Computed values

## Cd6Se5Te (R3), +3% uniaxial strain along [0001], other dimensions held
PBE0@PBE results
computed E_gap: 1.96 eV

## hexagonal RbF (P6₃/mmc)
DFT (LDA) results
computed E_gap: 4.63 eV
observed: RbF (phase not stated): band gap = 10.3 eV (single crystal, direct)